First-principles data

Compound & Method & Remark & Static dielectric constant \\
\hline
melt-quenched amorphous Ge–Se (38 at.% Ge and 62 at.% Se) & r2SCAN & a learned potential made the glass & 11.619 \\
melt-quenched amorphous LaAlHfON (29 at.% La, 9.5 at.% Al, 2.9 at.% Hf, 48.6 at.% O and 10 at.% N) & r2SCAN & a learned potential made the glass & 24.309 \\
amorphous Al76Ta24 oxide & r2SCAN & a learned potential made the glass & 10.764 \\
melt-quenched amorphous zirconium magnesium hafnium oxide (Mg/(Zr+Mg+Hf) = 0.24, Hf/(Zr+Mg+Hf) = 0.1) & r2SCAN & a learned potential made the glass & 23.313 \\
melt-quenched amorphous silicon aluminum germanium oxide (Al/(Si+Al+Ge) = 0.33, Ge/(Si+Al+Ge) = 0.21) & r2SCAN & a learned potential made the glass & 5.729 \\
melt-quenched amorphous Sb–Te–Se (28 at.% Sb, 10 at.% Te and 62 at.% Se) & r2SCAN+rVV10 & a learned potential made the glass & 27.0 \\
amorphous Ta74Al26 oxide & r2SCAN & a learned potential made the glass & 14.085 \\
melt-quenched amorphous lanthanum hafnium titanium oxide (Hf/(La+Hf+Ti) = 0.38, Ti/(La+Hf+Ti) = 0.06) & r2SCAN & a learned potential made the glass & 22.110 \\
melt-quenched amorphous titanium niobium germanium oxide (Nb/(Ti+Nb+Ge) = 0.38, Ge/(Ti+Nb+Ge) = 0.19) & r2SCAN & a learned potential made the glass & 21.103 \\
melt-quenched amorphous hafnium yttrium silicon oxide (Y/(Hf+Y+Si) = 0.19, Si/(Hf+Y+Si) = 0.1) & r2SCAN & a learned potential made the glass & 18.174 \\
melt-quenched amorphous titanium barium zirconium hafnium oxide (Ba/(Ti+Ba+Zr+Hf) = 0.27, Zr/(Ti+Ba+Zr+Hf) = 0.24, Hf/(Ti+Ba+Zr+Hf) = 0.2) & r2SCAN & a learned potential made the glass & 18.082 \\
melt-quenched amorphous SiBON (19.4 at.% Si, 17.9 at.% B, 56.4 at.% O and 6.3 at.% N) & r2SCAN & a learned potential made the glass & 3.755 \\
amorphous Hf58Al42 oxide & r2SCAN & a learned potential made the glass & 16.113 \\
melt-quenched amorphous zirconium tantalum germanium oxide (Ta/(Zr+Ta+Ge) = 0.23, Ge/(Zr+Ta+Ge) = 0.17) & r2SCAN & a learned potential made the glass & 19.784 \\
amorphous Si62Li20P13Mg5 oxide & r2SCAN & a learned potential made the glass & 5.016 \\
melt-quenched amorphous Ge–Te–Se (35 at.% Ge, 34 at.% Te and 31 at.% Se) & r2SCAN & a learned potential made the glass & 18.679 \\